Computed values

GaN, Mn(Ga)–Mg(Ga) center, energetically preferred configuration in each charge state / HSE06 hybrid DFT (remark: not checked against measurements) / relaxation volume ΔV_rel of the 0 charge state 2.1 Å^3 / strain derivative of the formation energy in charge state 0 under tensile biaxial strain in the (001) plane -91 meV/% / strain derivative of the defect formation energy for uniaxial stress along [100] (tensile strain positive), charge state 0, minimum over defect orientations -69 meV/% / dE_f/dε for uniaxial stress ∥ [100] (ε > 0 in tension, q = 0, max. over orientations) -12 meV/%
Pd in place of one Ru atom 2.3 Å below the stepped Ru(10-15) surface / r²SCAN+rVV10 on rescaled rev-vdW-DF2 geometries (remark: the same calculation in rev-vdW-DF2 missed its lab check on pure metals) / energy to replace one ruthenium atom with palladium using the elemental solids as reservoirs 0.74 eV / impurity segregation energy, E(this site) − E(same site type 3.9 Å deep) 0.22 eV
freestanding (100)-oriented antipolar Pbca HfO2 thin film with a thickness of 6 cation layers, Miller indices referred to a 10.0 × 5.2 × 5.0 Å cell, 2 HF adsorbed per 26 Å² surface cell on each side / LDA on r²SCAN+rVV10 geometries (remark: not checked against measurements; the bare film is only metastable) / E_ads per HF on the clean slab (negative if exothermic) -2.630 eV
alpha-Al2O3 in R-3c, Ge(Al)–Cl(O) center, charge +1, spin 1/2, about C1 symmetry, nucleus: O with 1 Ge at 1.83 Å and 3 Al at 1.85 to 2.02 Å, 1.83 Å from the atom with the most spin / PBEsol on HSE06 geometries (remark: this charge is never the stable one; the sign means little, as η is near 1) / ¹⁷O quadrupole coupling constant -2.68 MHz
diffusion of the pair of substitutional S and a vacancy on Si sites along the coincidence interface of tetragonal WSi2(110) with N-terminated TiN(111), coincidence-site match of 4:9 surface cells, θ = 0.2°, TiN strain 1.2%, 0.4% / RPBE (remark: the same calculation in r2SCAN missed its lab check; an idealized interface) / energy of the defect at the boundary minus that of the same defect in bulk WSi2 -1.54 eV
bare (110)-oriented Mo, band of the rock of CH3 bonded to C (mixed with the skeletal bend at CH bonded to two C and N; skeletal bend at N bonded to two C and two Mo; the 6th highest in wavenumber of 8 such; one mode per cell) at the reacting site after the step SiH3(NiPr2) → SiH3* + NiPr2*, cell area 1.1 nm² / r²SCAN+rVV10 (remark: the product may have lower forms) / assigned motion's contribution to the vibrational band 34 %
reaction Ti(N(CH3)2)3(Cp)* → Ti(cyclo[CCHCHCHCH])(N(CH3)2)3* + H* on Si-terminated C54-TiSi2(111) precovered with 17.6 Ti per nm², surface cell area 1.82 nm² / r²SCAN+rVV10//rev-vdW-DF2 (remark: the same calculation in rev-vdW-DF2 missed its lab check on clean surfaces' barriers; the program warned about an electronic state; an adsorbed state may be short-lived) / activation energy (Ea) relative to the adsorbed reactant state 0.10 eV
cleavage of adsorbed SiH3CH3 to adsorbed SiH2CH3 plus adsorbed H on Ru/Si-terminated CsCl-type RuSi(110) precovered to 3.1 PF3 per nm², surface cell area 0.97 nm² / RPBE//rev-vdW-DF2 / activation barrier for the back reaction starting from separately adsorbed products 0.39 eV / saddle-point energy with respect to the gaseous reactant 0.00 eV / ETS(covered) − ETS(clean), both relative to the gas phase 0.48 eV
aqueous acid–base equilibrium [Ca(C6H4O2)(H2O)6] ⇌ [Ca(C6H4O2)(OH)(H2O)4]⁻ + H⁺ + H2O, ligand, in any protonation state: catecholate / r²SCAN-D4/SMD//B3LYP-D4 with 12 explicit outer waters (remark: the same calculation in ωB97M-V/SMD missed its lab check; the method's mean absolute error on like measurements is 2.6 log units) / pK_a at 25 °C 9.9
reaction AlCl3* → AlCl2* + Cl* on Al-terminated θ-CuAl2(001) precovered with 3.8 (Cp) per nm², surface cell area 1.83 nm² / rev-vdW-DF2 (remark: this method missed its lab check on clean surfaces' barriers; the surface itself rearranges; the layer rearranges into a higher form than its reference, and a lower one may exist; the search may have missed a lower arrangement of the layer; only an estimate, as no saddle converged) / activation energy (Ea) relative to the adsorbed reactant state 1.40 eV
Si(CH2CH2CF3)(CH3)2-OSiH3 cluster (model of a silylated oxide or low-k film) undergoing Si-O bond scission by water in aqueous solution, associative pathway in pure water, 3 extra explicit H2O / B3LYP-D4/C-PCM (remark: this method missed its lab check) / free-energy increase ΔG at 25 °C between the two states identified by ωB97M-V as setting the barrier 159.4 kJ mol⁻¹
m-phase ZrO2 with P21/c symmetry, polar-phase (101) in-plane lattice, ε∥ = +1%, this phase in its lowest-energy epitaxial orientation / HSE06 on r²SCAN+rVV10 geometries (remark: not checked against measurements) / calculated E_gap 5.56 eV
orthorhombic ZrSi2 in Cmcm, S bound to the Si vacancy, lowest-energy Si site, S coordinated by 8 Si and 4 Zr / r2SCAN meta-GGA / Bader charge on S -1.06 e / QTAIM atomic basin volume of S 19.6 Å^3
tetragonal InAlP2 in P-4m2, Li(In) center / DD-RSH-CAM (remark: may be too deep) / emission linewidth at 300 K for electron capture by the -1 charge state 0.27 eV
amorphous indium-gallium oxide (1:5 In:Ga), O atom (neighbours Ga at 1.88 Å (which has 4 O), Ga at 1.91 Å (5 O), Ga at 2.07 Å (5 O)), quenched sample no. 3, free of defects, convolved with a 1 eV broadening function, energies calibrated on the observed peak of ZnO / LAK with a full core hole on r²SCAN geometries (remark: not checked against measurements; a learned potential made the glass) / O K-edge absorption cross section at the 1st of 3 peaks 1.36 Mb / X-ray absorption cross-section σ at the 2nd of 3 O K-edge peaks 0.71 Mb / O K-edge absorption cross section at the 3rd of 3 peaks 0.41 Mb
5-atom aluminum cluster supported on monolayer HfS2 in the 1T phase, without surface reaction / r²SCAN+rVV10 (remark: this method missed its lab check) / heaped or upright minus flat-lying energy difference -0.02 eV
amorphous indium-zinc oxide (1:2 In:Zn), O atom (neighbours Zn at 1.93 Å (which has 5 O), Zn at 1.97 Å (4 O), Zn at 1.98 Å (4 O), Zn at 1.98 Å (4 O)), quenched sample no. 3, free of defects, convolved with a 1 eV broadening function, energies calibrated on the observed peak of ZnO / r²SCAN with a full core hole (remark: such values missed their lab check; a learned potential made the glass) / location of the 5th of 5 maxima in the O K-edge absorption cross-section 546.6 eV
antipolar orthorhombic Pbca HfO2 with a magnesium cation fraction of 3.12% and a compensating oxygen-vacancy concentration of 1.56% of O sites, film constrained in plane to the (001) net of the polar phase, biaxially strained by +2%, own lowest-energy orientation, alloy modeled by one Hf31MgO63 SQS / r²SCAN+rVV10 / Bader charge of Mg (average) 1.77 e / Bader charge of Hf (average) 2.73 e / Bader charge of O (average) -1.37 e
wurtzite AlN in P63mc, Y on Al's site next to Zr on Al's site, charge -1, spin 1, about Cs symmetry, nucleus: Y with 5 N at 2.18 to 2.87 Å, part of the defect, 2.89 Å from the atom with the most spin / DD-PBE0 on HSE06 geometries (remark: hardly checked against measurements for such a metal; sensitive to the k-mesh; the orbital term is left out, and may be large; the isotropic part lacks core polarization) / A_iso(⁸⁹Y) -9.20 MHz / A_dip(⁸⁹Y) (A∥ = A_iso + 2A_dip) 2.48 MHz
glassy Ga2O3, O atom (bonded to 3 Ga; 2.83 Å from the defect) at an O vacancy holding one H (charge +1; as H on metal; the missing O was bonded to 3 Ga; nearest metals Ga at 1.8 Å, Ga at 2.1 Å, Ga at 2.4 Å, Ga at 3.2 Å and Ga at 3.5 Å) / LAK on r²SCAN geometries (remark: such values missed their lab check; a learned potential made the glass) / ¹⁷O quadrupole coupling C_Q (eQV_zz/h) 3.97 MHz
amorphous Ga-Zn oxide (Ga:Zn = 1:2), nearest metal to an H on metal at interstitial H (charge -1) / r²SCAN ΔSCF (remark: not checked against measurements; a learned potential made the glass; without the cell's charged background, about 0.2 eV higher per unit of positive charge; some sites include a lasting rearrangement of the glass; most sites probably have a lower form) / Zn 2p core-level binding energy shift relative to the Zn average in the defect-free film, averaged over the 19 sites bonded to 3 O and 1 H 0.02 eV / Zn 2p core-level binding energy shift relative to the Zn average in the defect-free film, averaged over the 3 sites bonded to 4 O and 1 H -0.17 eV
tetragonal Mo2N in I4_1/amd, substrate-free layer, 1.19 nm thick, parallel to the (001) plane, 18-layer slab, 300 K, transport along the lower-conductance in-plane ⟨100⟩ direction / PBEsol on rescaled r²SCAN geometries (remark: not checked against measurements) / ballistic Landauer conductance per unit width at μ − EF = -0.2 eV 8.76 G₀/nm / ballistic Landauer conductance per unit width at μ − EF = -0.1 eV 8.32 G₀/nm / ballistic Landauer conductance per unit width at μ − EF = +0.1 eV 5.76 G₀/nm / ballistic Landauer conductance per unit width at μ − EF = +0.2 eV 6.84 G₀/nm
3C-SiC in F-43m, B(Si)–B(C) center, 3C polytype, charge -1, C3v symmetry, local vibrational mode: the highest of 2, mostly of atoms other than the defect's B and B, in a phonon gap / HSE06 at r²SCAN's lattice (remark: its lab check passed, but had no case like this) / vibrational frequency in the harmonic approximation 734 1/cm
ZnSe, Al(Zn) center, charge state +1, free-carrier scattering neglected, defect concentration 1 × 10²⁰ cm⁻³ / r²SCAN + T-matrix and Boltzmann transport (remark: this method missed its lab check on dopants that give free carriers; the defect's scattering is probably a little low) / average inverse phonon lifetime due to defects at 0.5 THz 0.011 ns⁻¹ / average inverse phonon lifetime due to defects at 1 THz 0.22 ns⁻¹ / average inverse phonon lifetime due to defects at 1.5 THz 2.1 ns⁻¹ / average inverse phonon lifetime due to defects at 2 THz 17 ns⁻¹ / average inverse phonon lifetime due to defects at 3 THz 59 ns⁻¹
the gas-phase dissociative ionization e⁻ + YCl2(NiPr2) → YCl2 + NiPr2⁺ (rearranged) + 2 e⁻ / ωB97M-V//ωB97X-D3(BJ) (remark: not checked against measurements) / 0 K thermochemical limit for the reaction 8.56 eV
SiH2(NHtBu)2 adsorbed on bare β-Si3N4(0001), coverage 0.67 per nm², reacted: split into SiC8H19N2 (on N and Si), H (on Si) and 2 × H (on N), 1 Si-H and 2 N-H bonds opened / RPBE-D3//r²SCAN+rVV10 (remark: not checked against measurements; the surface is metastable, as it has a lower form; other products may be lower) / reactive adsorption energy E_ads vs. gas-phase adsorbate (more negative = stronger binding) -6.06 eV
bare TiN(100), C atom (bonded to O and S, and to N of the surface) of intact adsorbed COS, coverage 0.86 per nm² / r²SCAN ΔSCF on r²SCAN+rVV10 geometries (remark: not checked against measurements) / C 1s BE shift (adsorbate-free surface WF added, ref. C bound to O and S in COS gas) -5.77 eV / initial-state part of the C 1s shift (relative to C bonded to O and S in gaseous COS, after adding the adsorbate-free surface's work function) -1.37 eV / final-state (screening) part of the C 1s shift (relative to C bonded to O and S in gaseous COS, after adding the adsorbate-free surface's work function) -4.40 eV
Ni substituting for Si at the coincidence interface of C54 TiSi2(001) with Si-terminated 3C-SiC(111), one solute atom per 0.59 nm², matched at 3:7 surface cells, rotated by 10.7°, SiC strained by 1.6% and 1%, with a the shortest axis and c the longest / DFT (PBEsol) (remark: the same calculation in r2SCAN missed its lab check; an idealized interface, with no sites tried inside the SiC; includes a transfer of charge that parted faces wouldn't have) / Rice-Wang ΔW_sep per solute, solute retained on the cleaved SiC surface (< 0 embrittling) 2.06 eV
tetragonal TaP in I4_1md, substrate-free layer, 0.57 nm thick, parallel to the (001) plane, 4 atomic planes, different top and bottom terminations (top: Ta), ordered array of 9 Cl adatoms per nm² on the upper surface / PBEsol on rescaled r²SCAN geometries (remark: not checked against measurements) / surface binding energy per adsorbed Cl atom with respect to ½ Cl2 (negative if favourable, not ZPE-corrected) -3.55 eV
amorphous Ga-Zn oxide (Ga:Zn = 1:1), Zn atom (neighbours O at 1.91, 2.00 and 2.12 Å; H at 1.58 Å; nearest metal Zn at 2.92 Å; 1.58 Å from the defect) at an O vacancy with one H 2.2 Å away (charge -1; as H on metal; the missing O was bonded to 1 Ga and 3 Zn; the metals nearest to the vacant site are Zn at 1.5 Å, Zn at 1.9 Å, Zn at 2.1 Å, Ga at 2.3 Å and Ga at 3.4 Å) / r2SCAN meta-GGA (remark: such values missed their lab check; a learned potential made the glass; the structure isn't a minimum in HSE06; metals trap two of the electrons) / QCC C_Q for Zn-67 27.2 MHz / quadrupolar asymmetry 0.76
SiHI2/Si-terminated CoSi2(111) with an Cl precoverage of 9.0 nm⁻², surface cell area 1.12 nm² / rev-vdW-DF2 (remark: may include a further rebuilding of the surface) / shortest Si–Co bond length between adsorbate and surface 2.38 angstrom / longest iodine-silicon bond length in the adsorbate 2.55 angstrom / d(Si–H) in the adsorbate 1.50 angstrom
Si0.5Ge0.5(100)-(2×1), with one H on each dimer atom, etch step H(g) → H (on its neighbour Si), with the surface's Ge-Si parted (the first reaction of H• near the Ge-Si back bond of (*Si)2GeH2; once the site has reacted with 1 H2), near the site: one Si atom starts bonded to Si at 2.36, Ge at 2.38, Ge at 2.39, Ge at 2.40 Å, 1.22 nm² cell / r²SCAN+rVV10 (remark: this method missed its lab check on barriers; another bond may react more easily; no saddle was found; one random arrangement of the alloy; semilocal DFT tends to lower or remove radicals' barriers) / reaction barrier with respect to the path's starting point 0.00 eV